Ba3SrBi2O (Immm) | HSE12+SOC (remark: doubtful: the cell and its end members may not have kept one structure) | mixing energy relative to Ba₄Bi₂O and Sr₄Bi₂O in the I4/mmm structure: -16.32 meV atom⁻¹
tetragonal Ba₂Sr₂Bi₂O (I4/mmm, #139) | LDA (remark: doubtful: it includes the strain energy of another functional's geometry) | mixing energy relative to Ba₄Bi₂O and Sr₄Bi₂O in the I4/mmm structure: 84.45 meV atom⁻¹